DFT results

Sc<sub>3</sub>N<sub>2</sub> (space group P-3m1) (+1.5% biaxial strain in the (0001) plane, other dimensions held) was studied in r2SCAN, where its mean distance to the closest neighbouring atom equals 2.216 angstrom, its smallest first-neighbour distance of scandium equals 2.193 angstrom and its longest center-to-vertex distance in the Sc coordination polyhedron equals 2.311 angstrom. Within HSE06, YNaOS (space group R-3m) is found to have a wavenumber of the lowest-lying optical phonon at the Brillouin zone centre (negative if imaginary) of 107.9 cm-1. Within PBEsol, LiBa2RuO6 (space group Fm-3m) is found to have a wavenumber of the lowest-lying optical phonon at the Brillouin zone centre (negative if imaginary) of 112.2 cm-1, a total EPC strength λ of 0.218 and an electron mean free path at 300 K of 5.393 nm. Within PET-OMat-S (machine-learned potential), Mg<sub>2</sub>SbN (space group R-3m) (remark: without LO-TO splitting) is found to have a highest Γ-point phonon frequency of 517 cm-1. Zn2SSe (space group I-42d) was studied in PBEsol, where its cell volume per atom equals 20.7 Å³/atom. Cs<sub>2</sub>NaRhCl<sub>6</sub> (space group Fm-3m) was studied in LDA, where its formation energy equals -1.67 eV per atom. TiPt<sub>2</sub>S<sub>2</sub>Se<sub>4</sub> (space group P3m1) was studied in HSE06+D3(BJ), where its density of states N(E) averaged over approximately E<sub>F</sub> ± 0.2 eV equals 0.112 states/eV per atom. Within PET-OMAD-S (machine-learned potential), MgAg<sub>2</sub>Cu (space group I4/mmm) (-1.2% biaxial strain in the (110) plane) (remark: without LO-TO splitting) is found to have a highest Γ-point phonon frequency of 278 cm-1. Cs<sub>2</sub>K<sub>2</sub>AgAuSb<sub>2</sub> (space group P-1) was studied in HLE16, where its reciprocal of the direction-averaged inverse hole effective mass equals 3.547 m₀. Ag<sub>2</sub>TlPBr<sub>6</sub> (space group R-3) was studied in AM05, where its formation energy equals -0.41 eV per atom. TiIr<sub>6</sub>Rh (space group Fm-3m) was studied in PET-OMat-S (machine-learned potential), where its wavenumber of the lowest-lying optical phonon at the Brillouin zone centre (negative if imaginary) equals 91.68 cm-1. Within r2SCAN, ordered ZnS<sub>0.8</sub>Se<sub>0.2</sub> (space group R3m) is found to have a cell volume per atom of 20.2 Å³/atom. Within M11-L, ordered Mg<sub>0.25</sub>Hg<sub>0.25</sub>Zn<sub>0.5</sub>Te (space group P-4m2) is found to have a reciprocal of the direction-averaged inverse hole effective mass of 0.404 m₀. Within PBE0, KLaO<sub>2</sub> (space group P6<sub>3</sub>/mmc) is found to have a wavenumber of the lowest-lying optical phonon at the Brillouin zone centre (negative if imaginary) of 34.58 cm-1. Ti<sub>4</sub>RhPd (space group P4/mmm) (-1% biaxial strain in the (001) plane) was studied in r2SCAN (remark: without LO-TO splitting), where its highest Γ-point phonon frequency equals 331 cm-1. ordered GaAlTe<sub>1.5</sub>S<sub>0.5</sub>Se (space group P1) was studied in MACE-MPA-0 (machine-learned potential), where its bulk modulus B equals 28 GPa. ordered Ga<sub>0.8</sub>Al<sub>0.2</sub>N (space group I-4m2) was studied in vdW-DF2, where its cell volume per atom equals 12.2 Å³/atom. Within PBEsol, HfV<sub>3</sub>CN<sub>3</sub> (space group Amm2) is found to have an elastic-constant Debye temperature T<sub>D</sub> of 724.1 K. Within PBEsol, BeAgAuSiS<sub>4</sub> (space group I-4) (remark: doubtful: the cell is unstable against strain in DFT) is found to have an elastic constant C<sub>11</sub> of 111.0 GPa, an elastic constant C<sub>12</sub> of 80.55 GPa, an elastic constant C<sub>13</sub> of 70.28 GPa, an elastic constant C<sub>33</sub> of 103.1 GPa and an elastic constant C<sub>44</sub> of -63.51 GPa. In2GaPSb2 (space group P3m1) (on the lattice of In2GaAsSb2) was studied in PBEsol, where its wavenumber of the lowest-lying optical phonon at the Brillouin zone centre (negative if imaginary) equals 25.71 cm-1. ordered Cd<sub>0.5</sub>Hg<sub>0.25</sub>Zn<sub>0.25</sub>Te (space group P3m1) (+2.25% shear strain between [0001] and [11-20]) was studied in HISS, where its wavenumber of the lowest-lying optical phonon at the Brillouin zone centre (negative if imaginary) equals 23.42 cm-1. In<sub>6</sub>PAs<sub>5</sub> (space group C222) was studied in PBEsol, where its Voigt–Reuss–Hill shear modulus equals 27.15 GPa, its isotropic Young's modulus in the Voigt–Reuss–Hill (VRH) scheme equals 70.34 GPa, its Hill-averaged Poisson ratio equals 0.295, its Vickers hardness H<sub>V</sub> from an empirical formula equals 4.099 GPa, its longitudinal wave velocity of the polycrystalline aggregate equals 4.136 km/s and its polycrystalline transverse sound velocity equals 2.229 km/s. Rb2I2Br3Cl (space group R3m) was studied in PET-MAD-S 1.6 (machine-learned potential), where its polycrystalline transverse sound velocity equals 1.017 km/s and its elastic-constant Debye temperature T<sub>D</sub> equals 101.9 K. Within PBEsol, ordered Ba<sub>0.5</sub>Ca<sub>0.5</sub>S (space group R-3m) is found to have a cell volume per atom of 26.8 Å³/atom.